Computed values

r2SCAN-D4//ωB97X-D3(BJ) predicts that the gas-phase dissociative ionization e⁻ + Fe(C2Me2)(CO)4 → Fe(CO)4⁺ + MeC≡CMe + 2 e⁻ (C2Me2: 2-butyne) (remark: not checked against measurements; the double hybrid and the other functionals disagree; a ground state's spin is unsure) has a reaction threshold energy from thermochemistry at 0 K of 9.02 eV.
B2GP-PLYP-D3(BJ)//ωB97X-D3(BJ) predicts that the gas-phase dissociative ionization e⁻ + Cu(nacnac)(NCMe) → Cu(nacnac)⁺ + MeCN + 2 e⁻ (NCMe: acetonitrile, nacnac: N,N'-dimethyl-2,4-pentanediiminato) (remark: not checked against measurements; spin-contaminated) has a reaction threshold energy from thermochemistry at 0 K of 7.91 eV.